We ran r²SCAN on Nb2RuPdSn2 [I-42d] and found that its refractive index n_⊥ for polarisation normal to c is 4.896 and its refractive index for light polarized along the c axis is 4.898. We ran r2SCAN and r2SCAN+rVV10 on Au₂(SeO₃)₂(SeO₄) [Cmc2₁] and found that its index of refraction for a-polarized light is 2.056, its n (E ∥ b) is 2.331 and its refractive index for light polarized along the c axis is 1.843. When BaSrCu₂Se₂F₂ [P4mm] is calculated with r²SCAN, the refractive index n_⊥ for polarisation normal to c is 2.452 and the refractive index for light polarized along the c axis is 2.057. We ran r²SCAN on PbB₅O₇F₃ [Cmc2₁] and found that its index of refraction for a-polarized light is 1.678, its n (E ∥ b) is 1.543 and its refractive index for light polarized along the c axis is 1.649. When Zn₂GeSiN₄ [I-4] is calculated with r²SCAN, the refractive index n_⊥ for polarisation normal to c is 2.277 and the refractive index for light polarized along the c axis is 2.268. We ran r²SCAN on SiNF [Pmn2₁] and found that its index of refraction for a-polarized light is 1.756, its n (E ∥ b) is 1.563 and its refractive index for light polarized along the c axis is 1.733. When Cu₂CdSiSe₂S₂ [Fmm2] is calculated with r²SCAN, the index of refraction for a-polarized light is 2.697, the n (E ∥ b) is 2.783 and the refractive index for light polarized along the c axis is 2.753. We ran r²SCAN on Li3GaSiO5 [Pna21] and found that its index of refraction for a-polarized light is 1.663, its n (E ∥ b) is 1.649 and its refractive index for light polarized along the c axis is 1.678. When ZnGa₂TeSe₃ [P1] is calculated with r²SCAN, the refractive index for light polarized at θ = 77° from z and φ = −36° from x is 2.702, the refractive index for light polarized at θ = 58° from z and φ = 62° from x is 2.709 and the refractive index for light polarized at θ = 35° from z and φ = −145° from x is 2.762. We ran r2SCAN and r2SCAN+rVV10 on sulfur [P3₂21] and found that its refractive index n_⊥ for polarisation normal to c is 2.006 and its refractive index for light polarized along the c axis is 2.901. Experimentally, S (Fddd) has a refractive index of 2.038 (native sulphur). When Bi5Nb3O15 [Pnc2] is calculated with r²SCAN, the index of refraction for a-polarized light is 2.312, the n (E ∥ b) is 2.432 and the refractive index for light polarized along the c axis is 2.357. We ran r2SCAN and r2SCAN+rVV10 on Ge(BF4)2 [C2] and found that its n (E ∥ b) is 1.450, its refractive index for light polarized at θ = 30° from z and φ = 0° from x is 1.501 and its refractive index for light polarized at θ = 60° from z and φ = 180° from x is 1.520. When wurtz-stannite AgCd₂GaSe₄ is calculated with r2SCAN and r2SCAN+rVV10, the index of refraction for a-polarized light is 2.612, the n (E ∥ b) is 2.611 and the refractive index for light polarized along the c axis is 2.633. We ran r2SCAN and r2SCAN+rVV10 on SnSbBS₄ [P2₁] and found that its refractive index for light polarized along the c axis is 2.453, its refractive index for light polarized at θ = 73° from z and φ = 0° from x is 2.539 and its n (E ∥ b) is 3.016. When Zn₃In₂Te₆ [R3] is calculated with r²SCAN, the refractive index n_⊥ for polarisation normal to c is 2.903 and the refractive index for light polarized along the c axis is 2.884. When InAlSeS₂ [Cmc2₁] is calculated with r²SCAN, the index of refraction for a-polarized light is 2.488, the n (E ∥ b) is 2.282 and the refractive index for light polarized along the c axis is 2.496. When RhAsS [Pca2₁] is calculated with r²SCAN, the index of refraction for a-polarized light is 4.051, the n (E ∥ b) is 4.014 and the refractive index for light polarized along the c axis is 4.059. When Ge₄SeS₃ [Pm] is calculated with r²SCAN, the refractive index for light polarized at θ = 1° from z and φ = 0° from x is 2.482, the refractive index for light polarized at θ = 89° from z and φ = 180° from x is 3.675 and the n (E ∥ b) is 4.169. We ran r²SCAN on niobium pentoxide [P2₁2₁2₁] and found that its index of refraction for a-polarized light is 2.163, its n (E ∥ b) is 2.051 and its refractive index for light polarized along the c axis is 2.182. In experiments on Nb2O5 (B, C2/c), the refractive index is 2.64 (at 632.8 nm). When TlNbOBr4 [C2] is calculated with r²SCAN, the refractive index for light polarized at θ = 71° from z and φ = 0° from x is 2.152, the n (E ∥ b) is 2.188 and the refractive index for light polarized at θ = 19° from z and φ = 180° from x is 2.496. When BaAgAuGeS4 [C2] is calculated with r2SCAN and r2SCAN+rVV10, the n (E ∥ b) is 2.384, the refractive index for light polarized at θ = 46° from z and φ = 0° from x is 2.483 and the refractive index for light polarized at θ = 44° from z and φ = 180° from x is 2.616. We ran r²SCAN on tetragonal silicon disulfide and found that its refractive index n_⊥ for polarisation normal to c is 2.194 and its refractive index for light polarized along the c axis is 2.218. When MgCdSeS [P3m1] is calculated with r2SCAN and r2SCAN+rVV10, the refractive index n_⊥ for polarisation normal to c is 2.216 and the refractive index for light polarized along the c axis is 2.203. We ran r²SCAN on Li₂CaHfF₈ [I-4] and found that its refractive index n_⊥ for polarisation normal to c is 1.489 and its refractive index for light polarized along the c axis is 1.510. When selenium disulfide [C2] is calculated with r2SCAN and r2SCAN+rVV10, the refractive index for light polarized at θ = 62° from z and φ = 0° from x is 2.002, the n (E ∥ b) is 2.110 and the refractive index for light polarized at θ = 28° from z and φ = 180° from x is 3.063. When weberite-type Dy₃TaO₇ [C222₁] is calculated with r²SCAN, the index of refraction for a-polarized light is 2.069, the n (E ∥ b) is 2.072 and the refractive index for light polarized along the c axis is 2.028. When In₂AlAs₃ [I-4m2] is calculated with r2SCAN and r2SCAN+rVV10, the refractive index n_⊥ for polarisation normal to c is 3.256 and the refractive index for light polarized along the c axis is 3.236. When RbB5O6(OH)4·2H2O [Aea2] is calculated with r2SCAN and r2SCAN+rVV10, the index of refraction for a-polarized light is 1.503, the n (E ∥ b) is 1.446 and the refractive index for light polarized along the c axis is 1.444. We ran r²SCAN on NbN₂F₅ [Imm2] and found that its index of refraction for a-polarized light is 1.477, its n (E ∥ b) is 1.431 and its refractive index for light polarized along the c axis is 1.418. We ran r²SCAN on Ba₂SnS₄ [Ama2] and found that its index of refraction for a-polarized light is 2.174, its n (E ∥ b) is 2.125 and its refractive index for light polarized along the c axis is 2.211. When rubidium iodate [R3m] is calculated with r²SCAN, the refractive index n_⊥ for polarisation normal to c is 1.864 and the refractive index for light polarized along the c axis is 1.731. We ran r2SCAN and r2SCAN+rVV10 on MgGa₂SnAs₄ [I-42m] and found that its refractive index n_⊥ for polarisation normal to c is 3.304 and its refractive index for light polarized along the c axis is 3.350.